amorphous In-Ga-Zn-O (In:Ga:Zn = 1:3:2), Zn atom (bonded to 4 O at 1.90 to 2.00 Å), undefected host, quenched structure no. 3 by LAK on r2SCAN geometries (remark: such values missed their lab check; a learned potential made the glass) → ⁶⁷Zn quadrupole coupling constant (C_Q) 19.0 MHz
amorphous In-Ga-Zn-O (In:Ga:Zn = 1:3:6), Zn atom (bonded to 4 O; 3.49 Å from the defect) at an O vacancy holding two H (charge 0; as two H on metals; the missing O was bonded to 1 In, 1 Ga and 2 Zn; nearest metals Ga at 1.8 Å, Zn at 1.8 Å, Zn at 2.5 Å, In at 2.9 Å and Zn at 3.5 Å) by LAK on r2SCAN geometries (remark: such values missed their lab check; a learned potential made the glass; includes a lasting rearrangement of the glass) → ⁶⁷Zn quadrupole coupling constant (C_Q) -16.2 MHz
a-InGaZnO4 at a low density of 5.24 g/cm³, Zn atom (bonded to 4 O; 3.06 Å from the defect) at an O vacancy holding one H (charge -1; as H on metal; the missing O was bonded to 2 In and 2 Zn; nearest metals In at 1.7 Å, Zn at 1.8 Å, In at 2.1 Å, Zn at 2.3 Å and Ga at 3.4 Å) by r2SCAN meta-GGA (remark: such values missed their lab check; a learned potential made the glass; it may ionize in a larger cell; metals trap two of the electrons, and in HSE06 such forms are almost never as stable as charge +1) → ⁶⁷Zn quadrupole coupling constant (C_Q) -10.8 MHz, electric field gradient asymmetry parameter 0.65
amorphous In-Ga-Zn-O (In:Ga:Zn = 5:1:6), Zn atom (bonded to 4 O; to 5 O without the defect; 3.66 Å from the defect) at an O vacancy holding two H (charge +2; as one H on metal and a hydroxyl; the missing O was bonded to 1 In and 3 Zn; nearest metals Zn at 1.8 Å, In at 2.0 Å, Zn at 2.4 Å, Zn at 2.4 Å and In at 3.6 Å) by LAK on r2SCAN geometries (remark: such values missed their lab check; a learned potential made the glass; includes a lasting rearrangement of the glass) → ⁶⁷Zn quadrupole coupling constant (C_Q) -18.0 MHz